{"formula": "amorphous phase of InGaZnO4 (270 K/ps quench)", "case": "O atom (bonded to 2 Ga and 1 Zn; 2.58 Å from the defect) at an O vacancy (charge +2; the missing O was bonded to 2 In and 1 Ga; nearest metals Ga at 1.9 Å, In at 2.4 Å, In at 2.6 Å, Ga at 3.5 Å and Ga at 3.5 Å)", "xc": "r2SCAN", "remark": "such values missed their lab check; a learned potential made the glass; the sign means little, as η is near 1", "quadrupole coupling C_Q of ¹⁷O [MHz]": 5.28, "field-gradient asymmetry η": 0.95}
{"formula": "amorphous InGaZnO_x (In/Ga/Zn molar ratio 3/1/1)", "case": "O atom (bonded to 1 In, 2 Ga and 1 Zn; to 2 Ga and 1 Zn without the defect; 2.73 Å from the defect) at an O vacancy holding one H (charge -1; as H on metal; the missing O was bonded to 2 In and 1 Ga; nearest metals Ga at 1.9 Å, In at 2.2 Å, In at 2.5 Å, In at 3.5 Å and In at 3.7 Å)", "xc": "LAK on r²SCAN geometries", "remark": "such values missed their lab check; a learned potential made the glass; it may ionize in a larger cell; metals trap two of the electrons, and in HSE06 such forms are almost never as stable as charge +1; the sign means little, as η is near 1", "quadrupole coupling C_Q of ¹⁷O [MHz]": -1.18}
{"formula": "a-InGaO (In:Ga = 3:1)", "case": "O atom (bonded to 4 In at 2.19 to 2.36 Å), melt-quench model no. 1, without defects", "xc": "r²SCAN with semicore states", "remark": "such values missed their lab check; a learned potential made the glass", "quadrupole coupling C_Q of ¹⁷O [MHz]": -1.76}
{"formula": "a-InZnO (In:Zn = 1:1)", "case": "O atom (bonded to 3 In; to 3 In and 1 Zn without the defect; 2.98 Å from the defect) at an O vacancy holding one H (charge -1; as H on metal; the missing O was bonded to 2 In and 1 Zn; nearest metals In at 1.6 Å, In at 1.8 Å, Zn at 2.3 Å, In at 3.2 Å and In at 3.3 Å)", "xc": "HSE06 on r²SCAN geometries", "remark": "such values missed their lab check; a learned potential made the glass; the structure isn't a minimum in HSE06; it may ionize in a larger cell; metals trap two of the electrons, and in HSE06 such forms are almost never as stable as charge +1", "quadrupole coupling C_Q of ¹⁷O [MHz]": 4.89}
{"formula": "a-InGaO (In:Ga = 1:5)", "case": "O atom (bonded to 1 In and 2 Ga; 2.48 Å from the defect) at an O vacancy holding two H (charge 0; as two H on metals; the missing O was bonded to 3 Ga; nearest metals Ga at 2.0 Å, Ga at 2.0 Å, Ga at 2.5 Å, Ga at 3.2 Å and Ga at 3.6 Å)", "xc": "r2SCAN", "remark": "such values missed their lab check; a learned potential made the glass", "quadrupole coupling C_Q of ¹⁷O [MHz]": 3.99, "field-gradient asymmetry η": 0.50}
{"formula": "amorphous InGaZnO_x (In/Ga/Zn molar ratio 5/1/3)", "case": "O atom (bonded to 2 In, 1 Ga and 1 Zn; 3.90 Å from the defect) at an O vacancy holding one H (charge -1; as H on metal; the missing O was bonded to 3 In and 1 Zn; nearest metals In at 1.7 Å, Zn at 2.1 Å, In at 2.5 Å, In at 2.6 Å and In at 3.4 Å)", "xc": "HSE06 on r²SCAN geometries", "remark": "such values missed their lab check; a learned potential made the glass; it may ionize in a larger cell; metals trap two of the electrons, and in HSE06 such forms are almost never as stable as charge +1", "quadrupole coupling C_Q of ¹⁷O [MHz]": -3.18}
{"formula": "amorphous InGaZnO_x (In/Ga/Zn molar ratio 2/1/1)", "case": "O atom (bonded to 1 In, 2 Ga and 1 Zn; 3.59 Å from the defect) at interstitial H (charge -1; as H on metal; nearest metals Zn at 1.6 Å, Zn at 1.7 Å, In at 2.6 Å, Ga at 2.9 Å and Zn at 3.2 Å)", "xc": "LAK on r²SCAN geometries", "remark": "such values missed their lab check; a learned potential made the glass; usually not the lowest form at this charge; includes a lasting rearrangement of the glass", "quadrupole coupling C_Q of ¹⁷O [MHz]": -3.02}
{"formula": "amorphous InGaZnO_x (In/Ga/Zn molar ratio 4/2/3)", "case": "O atom (bonded to 2 Ga and 1 Zn; to 1 In, 2 Ga and 1 Zn without the defect; 2.19 Å from the defect) at an O vacancy (charge +2; the missing O was bonded to 1 In, 2 Ga and 1 Zn; nearest metals In at 2.2 Å, Ga at 2.2 Å, Ga at 2.4 Å, Zn at 3.1 Å and Ga at 3.2 Å)", "xc": "LAK on r²SCAN geometries", "remark": "such values missed their lab check; a learned potential made the glass; the structure isn't a minimum in HSE06", "quadrupole coupling C_Q of ¹⁷O [MHz]": 4.77}
{"formula": "amorphous InGaZnO_x (In/Ga/Zn molar ratio 10/1/1)", "case": "O atom (bonded to 3 In and 1 Zn at 1.96 to 2.18 Å), melt-quench model no. 1, without defects", "xc": "r2SCAN", "remark": "such values missed their lab check; a learned potential made the glass", "quadrupole coupling C_Q of ¹⁷O [MHz]": 1.27, "field-gradient asymmetry η": 0.88}
{"formula": "a-GaZnO (Ga:Zn = 2:1)", "case": "O atom (neighbours Ga at 1.80 Å (which has 4 O), Zn at 1.90 Å (3 O), Zn at 1.93 Å (4 O); 2.47 Å from the defect) at interstitial H (charge -1; as H on metal; nearest metals Zn at 1.6 Å, Zn at 1.7 Å, Zn at 2.4 Å, Zn at 2.8 Å and Ga at 3.5 Å)", "xc": "r2SCAN", "remark": "such values missed their lab check; a learned potential made the glass; usually not the lowest form at this charge; includes a lasting rearrangement of the glass", "quadrupole coupling C_Q of ¹⁷O [MHz]": 4.63, "field-gradient asymmetry η": 0.54}
{"formula": "a-InZnO (In:Zn = 2:1)", "case": "O atom (bonded to 4 In; 3.58 Å from the defect) at an O vacancy holding one H (charge +1; as H on metal; the missing O was bonded to 3 In; nearest metals In at 2.0 Å, In at 2.1 Å, In at 2.8 Å, In at 3.3 Å and In at 3.7 Å)", "xc": "r2SCAN", "remark": "such values missed their lab check; a learned potential made the glass", "quadrupole coupling C_Q of ¹⁷O [MHz]": -2.50, "field-gradient asymmetry η": 0.11}
{"formula": "amorphous InGaZnO_x (In/Ga/Zn molar ratio 4/1/1)", "case": "O atom (bonded to 3 In and 1 Zn; 2.98 Å from the defect) at an O vacancy (charge +2; the missing O was bonded to 2 In, 1 Ga and 1 Zn; nearest metals Ga at 2.3 Å, In at 2.3 Å, In at 2.5 Å, Zn at 2.7 Å and In at 3.6 Å)", "xc": "LAK on r²SCAN geometries", "remark": "such values missed their lab check; a learned potential made the glass; includes a lasting rearrangement of the glass", "quadrupole coupling C_Q of ¹⁷O [MHz]": 3.14}